DFT results

Within PBEsol+DMFT, Cr substituting for V in VPt9Pd2 (space group P4/mmm) (1 in 4) is found to have a largest lasting moment of a d shell in the paramagnet of 3.639 μB and a largest instantaneous moment of a d shell of 3.846 μB.
Within PBEsol+DMFT, Ta2MnCuPt12 (space group I4/mmm) is found to have a largest lasting moment of a d shell in the paramagnet of 4.095 μB and a largest instantaneous moment of a d shell of 4.175 μB.
Ir substituting for Co (3-fold site) in Co5B2Si (space group Fmmm) (1 in 20) was studied in PBEsol+DMFT, where its largest lasting moment of a d shell in the paramagnet equals 0.412 μB and its largest instantaneous moment of a d shell equals 1.464 μB.
The (111) surface of RhO2 (space group Pa-3) (8.3 Å film) was studied in PBEsol+DMFT, where its largest lasting moment of a d shell in the paramagnet equals 0.419 μB, its largest instantaneous moment of a d shell equals 1.596 μB and its mass enhancement of the quasiparticles equals 1.211.
AlFeCrW (space group F-43m, No. 216) was studied in PBEsol+DMFT, where its largest lasting moment of a d shell in the paramagnet equals 0.593 μB, its largest instantaneous moment of a d shell equals 1.928 μB and its mass enhancement of the quasiparticles equals 1.482.
Within PBEsol+DMFT, a (001)-oriented CrAsTe surface (space group P2_13, No. 198) (slab thickness = 6.3 Å) is found to have a largest lasting moment of a d shell in the paramagnet of 3.202 μB and a largest instantaneous moment of a d shell of 3.462 μB.
Within PBEsol+DMFT, neutral antisite Ti on the Co sublattice in CoMo2Ti3 (space group P4/mmm, No. 123) (calculated in a cell of 24 atoms) is found to have a largest lasting moment of a d shell in the paramagnet of 0.319 μB and a largest instantaneous moment of a d shell of 1.780 μB.
The neutral O vacancy (site 2 of 3) in Mn2Sr3O7 (space group I4/mmm, No. 139) (calculated in a cell of 48 atoms) was studied in PBEsol+DMFT (remark: not the ground state), where its largest lasting moment of a d shell in the paramagnet equals 3.998 μB and its largest instantaneous moment of a d shell equals 4.113 μB.